Computed values

We ran r2SCAN + Landauer transport on N solute at the bcc W Σ13 (510)[001] STGB (interstitially segregated, 1.3 solute atoms per square nanometre) (remark: this method missed its lab check on pure metals' clean boundaries; may not be converged) and found that its specific resistance added to the clean boundary's is 0.162 fΩ m², its specific resistance is 0.951 fΩ m², its mean electron reflection probability is 45.6 % and its Landauer conductance per area is 0.4792 ×10¹⁵ S/m².
When the fcc Ir Σ9 (114)[1-10] symmetrical tilt grain boundary containing Mg (taking the place of iridium atoms, 0.8 solute atoms per square nanometre) is calculated with PBEsol + Landauer transport (remark: the same calculation in r2SCAN missed its lab check on pure metals' clean boundaries; a lower structure may exist; may not be converged), the specific resistance added to the clean boundary's is 0.035 fΩ m², the specific resistance is 0.578 fΩ m², the mean electron reflection probability is 54.4 % and the Landauer conductance per area is 0.9404 ×10¹⁵ S/m².